Computed values

[a mean-field microkinetic model on optB88-vdW//rev-vdW-DF2 (worse than guessing on published processes)] thermal ALD of Mo on Mo(321) from Mo((CH3)3CN)2(N(CH3)2)2, then O2, then H2, doses: 10 Pa for 2 s then 100 Pa for 10 s then 100 Pa for 10 s, with 5 s purges (remark: this model missed its lab check; every site acts as a step edge in the model; the model has no sink for the precursor's carbon, so any that stays limits growth; saturation is unsure, as dense layers rebuild the surface; no growth of Mo, with solid MoO2 favoured; that may be false, as this functional puts deposition too far uphill): net Mo growth per cycle (100 °C) = 0.00 atoms/nm², net Mo growth per cycle (200 °C) = 0.00 atoms/nm², net Mo growth per cycle (300 °C) = 0.00 atoms/nm²
[a mean-field microkinetic model on rev-vdW-DF2 (worse than guessing on published processes)] thermal ALD of MoSi₂ on Si-terminated tetragonal MoSi₂(112) using Mo(PF₃)₆ and then SiH₃CH₃, doses: 10 Pa for 2 s then 100 Pa for 10 s, with 5 s purges (remark: this model missed its lab check; saturation is unsure, as dense layers rebuild the surface; no growth of MoSi2, with solid C favoured; that may be false, as this functional puts deposition too far uphill): net Mo growth per cycle (300 °C) = 0.00 atoms/nm², net Si growth per cycle (300 °C) = 0.00 atoms/nm², net Mo growth per cycle (400 °C) = 0.00 atoms/nm², net Si growth per cycle (400 °C) = 0.00 atoms/nm²
[a mean-field microkinetic model on r2SCAN+rVV10//rev-vdW-DF2 (worse than guessing on published processes)] thermal ALD of Mo3Si on Si-terminated Mo3Si(110) from MoF5, then Si2Cl6, then H2, doses: 10 Pa for 2 s then 100 Pa for 10 s then 100 Pa for 10 s, with 5 s purges (remark: this model missed its lab check; growth from the precursor alone may be false; saturation is unsure, as dense layers rebuild the surface; self-limited growth, off the film's composition; the outcome rests on a by-product's vapour pressure, which is very unsure): net Mo growth per cycle (200 °C) = 1.9 atoms/nm², net Si growth per cycle (200 °C) = 0.00 atoms/nm²